SevenNet-l3i5 (machine-learned potential) gives monoclinic Y₄NiPd₃As₄ (Pm) a modulus of rigidity (Hill average) of 38.45 GPa, a VRH-averaged elastic modulus E of 102.9 GPa, a Γ-point frequency of the computational cell's topmost phonon branch of 191.3 cm-1, a polycrystalline Poisson's ratio ν (Hill average) of 0.338, a polycrystalline P-wave velocity of 4.586 km/s and a polycrystalline transverse sound velocity of 2.266 km/s.
r2SCAN meta-GGA predicts that the (10-10) facet of trigonal In₃PAs₂ (P-3m1) (13.7 Å thick) has an avg. NN distance rNN of 2.666 Å, a distance between the top and bottom atomic planes of the slab of 12.96 Å and a separation of the closest pair of atoms of 2.599 Å.
HSE06 hybrid DFT gives In at the Nb position (In_Nb) (site 1 of 2) in monoclinic Nb₆C₅ (C2/m) (substituted fraction x = 1/18) a substitution energy of 4.96 eV.
DFT (PBEsol) predicts that tetragonal Mg₅Se₄Te (I-4m2) has a lowest q = 0 optical phonon frequency ν_opt (minus sign if imaginary) of 40.97 cm-1, an average electronic part of the relative permittivity of 4.957 and a mean long-wavelength refractive index of 2.227.
HSE06 hybrid DFT predicts that the (11-20) facet of rhombohedral Mg₂Cd₂Se₃Te (R3m) (10.8 Å thick) has a conduction band minimum below the vacuum level of 3.64 eV.
PET-OMat-S (machine-learned potential) gives Ti at the Sc position (Ti_Sc) in tetragonal Sc₂CoAl₈ (P4/mmm) (substituted fraction x = 1/8) a substitution energy of 0.33 eV.
HISS predicts that Ca at the Mg position (Ca_Mg) (site 2 of 3) in monoclinic Mg₅Zn₃O₈ (P2/m) (substituted fraction x = 1/10) has a calculated widest band gap in the vicinity of the Fermi level of 5.756 eV and a calculated E_LUMO − E_HOMO of 5.756 eV.
r2SCAN meta-GGA predicts that the (100) facet of monoclinic Ti₂NiP (P2₁/m) (9.1 Å thick) has a WF of 4.26 eV.
r²SCAN-L gives the (001) facet of orthorhombic Ti₅NbRu₆ (Immm) (19.5 Å thick) (remark: doubtful: it includes the strain energy of another functional's geometry) a surface energy γ of 2.48 J m-2.
TASK gives an atomically thin sheet of monoclinic TeO₃ (C2/m) (thickness of 3 layers) a valence band maximum below the vacuum level of 9.70 eV.
SG4 predicts that the (10-10) surface of Cu5In (P-62m) (7.9 Å film) has a WF of 4.42 eV.
HSE06 hybrid DFT gives rhombohedral Co₃PdNi (R3m) (remark: doubtful: the run may have ended in a false, metastable or unconverged electronic or spin state) a net magnetization of 1.36 μB/atom.